crystal & symmetry & method & energy of formation [eV/atom] & expt. \\
\hline
CdAu2GeSe2S2 & C2 & r²SCAN+rVV10 & -0.26 & - \\
HfSiO4 (hafnium(IV) silicate) & I41/amd, tetragonal & r²SCAN+rVV10 & -3.51 & formation enthalpy -2050.6 kJ/mol (hafnon (zircon structure), 298 K, drop solution calorimetry) \\
HfZr3Mo8O32 & C2 & r²SCANh & -2.52 & - \\
LiCu & Fd-3m, cubic & DFT (r2SCAN) & 0.01 & - \\